DFT results

We ran r²SCAN on RhY<sub>3</sub>B<sub>7</sub> (space group Cmcm) and found that its average interband ε₂ between 800 and 2500 nm is 23.

We ran r²SCAN on NdCoIn5 (space group P4/mmm) and found that its bulk elastic modulus is 69 GPa.